Q: What does rev-vdW-DF2 give for monoclinic Zn2SrN2 in P2/m, no. 10 (-0.8% axial strain in the [100] direction)?
A: The N(E) within ~0.2 eV of E_F is 0.209 states/eV per atom, the E(ε) − E(0) is 0.193 meV/atom and the σ (uniaxial, tension positive) is -0.738 GPa.

Q: What does DFT-r2SCAN give for face-centered tetragonal In?
A: The N(E) within ~0.2 eV of E_F is 0.414 states/eV per atom and the average band velocity magnitude at E_F is 16.02 10⁵ m/s.